We ran r2SCAN meta-GGA on the (112̄0) facet of Ti₄AlSnC₂ (P6̄m2) (6.2 Å film) and found that its average nearest-neighbor distance ⟨dNN⟩ is 2.220 Å, its extent of the slab's atomic coordinates along the surface normal is 5.120 Å and its shortest interatomic distance is 1.986 Å.
When the (010) facet of Ti₃MoCo₂Si₃ (Amm2) (16.1 Å film) is calculated with r2SCAN meta-GGA, the average nearest-neighbor distance ⟨dNN⟩ is 2.405 Å, the extent of the slab's atomic coordinates along the surface normal is 14.87 Å and the shortest interatomic distance is 2.242 Å.
When the (110) facet of MnNiN₂ (I4̄2d) (6.0 Å film) is calculated with r2SCAN meta-GGA, the average nearest-neighbor distance ⟨dNN⟩ is 1.751 Å, the extent of the slab's atomic coordinates along the surface normal is 4.742 Å and the shortest interatomic distance is 1.643 Å.
We ran r2SCAN meta-GGA on the (010) facet of HfCoSi (Pnma) (9.5 Å film) and found that its average nearest-neighbor distance ⟨dNN⟩ is 2.394 Å, its extent of the slab's atomic coordinates along the surface normal is 8.005 Å and its shortest interatomic distance is 2.233 Å.
We ran DFT (PBEsol) on the (112̄0) facet of ScCrAs₂ (R3̄m) (3.8 Å film) and found that its average nearest-neighbor distance ⟨dNN⟩ is 2.458 Å, its extent of the slab's atomic coordinates along the surface normal is 2.286 Å and its shortest interatomic distance is 2.407 Å.
When a sheet of Mo2SeTe3 (C2/m) (1 layer) is calculated with r2SCAN+rVV10, the average nearest-neighbor distance ⟨dNN⟩ is 2.629 Å, the distance between the outermost atomic planes is 3.674 Å, the cell parameter a is 3.482 Å and the lattice parameter b is 6.026 Å.
When the (101) facet of PdAg₄Zn₅ (P4/mmm) (12.1 Å film) is calculated with r2SCAN meta-GGA, the average nearest-neighbor distance ⟨dNN⟩ is 2.642 Å, the extent of the slab's atomic coordinates along the surface normal is 11.38 Å and the shortest interatomic distance is 2.495 Å.
We ran rVV10 on a sheet of PtTeSe4 (C2/m) (2 layers) and found that its average nearest-neighbor distance ⟨dNN⟩ is 2.634 Å, its distance between the outermost atomic planes is 8.948 Å and its average interlayer spacing is 5.704 Å.
When the (100) surface of Ba2SnBi2 (P4/mbm) (12.6 Å film) is calculated with r2SCAN meta-GGA, the average nearest-neighbor distance ⟨dNN⟩ is 3.293 Å, the extent of the slab's atomic coordinates along the surface normal is 11.12 Å and the shortest interatomic distance is 3.029 Å.
We ran r2SCAN meta-GGA on the (001) facet of Al (aluminum) (8.0 Å film) and found that its average nearest-neighbor distance ⟨dNN⟩ is 2.821 Å, its extent of the slab's atomic coordinates along the surface normal is 6.025 Å and its shortest interatomic distance is 2.821 Å.
When the (101̄0) facet of Sc₂FeCo₃ (P6₃/mmc) (4.2 Å film) is calculated with DFT (PBEsol), the average nearest-neighbor distance ⟨dNN⟩ is 2.427 Å, the extent of the slab's atomic coordinates along the surface normal is 2.940 Å and the shortest interatomic distance is 2.227 Å.
We ran r2SCAN+D3(BJ) on an isolated sheet of Hf₂TaSe₃Te₃ (Cm) (2 layers) and found that its average nearest-neighbor distance ⟨dNN⟩ is 2.694 Å, its distance between the outermost atomic planes is 10.28 Å and its average interlayer spacing is 6.638 Å.
We ran DFT (PBEsol) on a thin (0001)-oriented layer of VSn₂ (about 7 Å thick, with Al for the outermost Sn) (remark: doubtful) and found that its average nearest-neighbor distance ⟨dNN⟩ is 2.745 Å, its distance between the outermost atomic planes is 4.678 Å and its distance from a substituted site to the nearest host atom in the film is 2.767 Å.
We ran r2SCAN meta-GGA on the (001) facet of MgGa (Cmcm) (10.3 Å film) and found that its average nearest-neighbor distance ⟨dNN⟩ is 2.640 Å, its extent of the slab's atomic coordinates along the surface normal is 8.247 Å and its shortest interatomic distance is 2.541 Å.
We ran DFT (PBEsol) on the (110) facet of wolframite-type iron(II) molybdate (10.7 Å film) and found that its average nearest-neighbor distance ⟨dNN⟩ is 1.841 Å, its extent of the slab's atomic coordinates along the surface normal is 9.631 Å and its shortest interatomic distance is 1.724 Å.
We ran r2SCAN meta-GGA on the (100) surface of HfNi2Si2 (I4/mmm) (5.6 Å film) and found that its average nearest-neighbor distance ⟨dNN⟩ is 2.324 Å, its extent of the slab's atomic coordinates along the surface normal is 4.164 Å and its shortest interatomic distance is 2.179 Å.
When the (101̄0) facet of Y₃PdAl₃Si₂ (P6̄2m) (11.8 Å film) is calculated with r2SCAN meta-GGA, the average nearest-neighbor distance ⟨dNN⟩ is 2.723 Å, the extent of the slab's atomic coordinates along the surface normal is 10.85 Å and the shortest interatomic distance is 2.600 Å.
We ran r2SCAN meta-GGA on the (010) facet of Sc₂Ge₂Te₅ (Cm) (5.8 Å film) and found that its average nearest-neighbor distance ⟨dNN⟩ is 2.778 Å, its extent of the slab's atomic coordinates along the surface normal is 3.628 Å and its shortest interatomic distance is 2.735 Å.
When the (100) facet of Y₂ZrCo₂ (Immm) (7.5 Å film) is calculated with r2SCAN meta-GGA, the average nearest-neighbor distance ⟨dNN⟩ is 2.530 Å, the extent of the slab's atomic coordinates along the surface normal is 5.743 Å and the shortest interatomic distance is 2.156 Å.
We ran DFT (PBEsol) on the (001) facet of CrGe₂ (Pnma) (16.3 Å film) and found that its average nearest-neighbor distance ⟨dNN⟩ is 2.479 Å, its extent of the slab's atomic coordinates along the surface normal is 14.78 Å and its shortest interatomic distance is 2.436 Å.
We ran r2SCAN meta-GGA on the (010) facet of MgAg₅Ga₆ (C2/m) (13.2 Å film) and found that its average nearest-neighbor distance ⟨dNN⟩ is 2.723 Å, its extent of the slab's atomic coordinates along the surface normal is 11.70 Å and its shortest interatomic distance is 2.655 Å.
When the (100) facet of SrInP (P4/nmm) (8.6 Å film) is calculated with r2SCAN meta-GGA, the average nearest-neighbor distance ⟨dNN⟩ is 2.630 Å, the extent of the slab's atomic coordinates along the surface normal is 6.416 Å and the shortest interatomic distance is 2.401 Å.
When the (100) facet of LaPtInGa₂ (P4/nmm) (4.4 Å film) is calculated with r2SCAN meta-GGA, the average nearest-neighbor distance ⟨dNN⟩ is 2.710 Å, the extent of the slab's atomic coordinates along the surface normal is 3.173 Å and the shortest interatomic distance is 2.547 Å.
We ran r2SCAN meta-GGA on the (100) facet of BaSr₂Pd₂ (Cmc2₁) (6.7 Å film) and found that its average nearest-neighbor distance ⟨dNN⟩ is 2.945 Å, its extent of the slab's atomic coordinates along the surface normal is 4.994 Å and its shortest interatomic distance is 2.732 Å.